Calculated properties

noncrystalline SiO2 surface with 4.1 OH per 100 Å², etch step (*O)2SiF2 + CHF3(g) → (*O)SiF3 + *OCHF2 (CHF3 breaking the Si-O back bond; once the site has reacted with 1 HF), site: Si, initial bonds: F 1.57 Å, F 1.58 Å, O 1.60 Å, O 1.61 Å, bond broken: 1.61 Å, cell area: 1.45 nm²
functional: r²SCAN+rVV10
remark: one patch of a glass that a learned potential made; one site of one small amorphous model; the surface is metastable, as it has a lower form
equilibrium length of the product's new Si-F bond: 1.58 angstrom
equilibrium length of the product's new O-C bond: 1.37 angstrom

β-Si3N4(0001) with NH2 and NH coverages of 6.0 and 6.0 nm⁻², etch step (*N)2SiF2 + COF2(g) → (*N)SiF3 + *N(COF) (COF2 breaking the Si-N back bond; once the site has reacted with 1 HF; the site also has a dative bond to *NH2), in-plane cell area of 1.50 nm²
functional: r²SCAN+rVV10
equilibrium length of the product's new Si-F bond: 1.69 angstrom
equilibrium length of the product's new N-C bond: 1.38 angstrom

Si(100)-(2×1) with one OH and one H on each dimer, all OH on the same side of the dimer row, etch step (*Si)2(*SiH)Si(OH) + HF(g) + H2O(g) → (*Si)(*SiH)SiF(OH) + *SiH + H2O(g) (HF breaking the Si-Si back bond, with H2O as the proton's relay), cell area 1.18 nm²
functional: r²SCAN+rVV10
d_Si-F (new bond, product): 1.62 angstrom
d_Si-H (new bond, product): 1.49 angstrom

(2×1) Si0.5Ge0.5(100) with one fluorine atom chemisorbed on each atom of the surface dimers, etch step (*Si)2SiF2 + HF(g) → (*Si)SiF3 + *SiH (HF breaking the Si-Si back bond; once the site has reacted with 1 F2), reacting Si initially bonded to two F (1.59, 1.59 Å) and two Si (2.33, 2.34 Å), breaking the 2.34 Å bond, cell area 1.22 nm²
functional: r²SCAN+rVV10
remark: one random arrangement of the alloy
equilibrium length of the product's new Si-F bond: 1.59 angstrom
equilibrium length of the product's new Si-H bond: 1.49 angstrom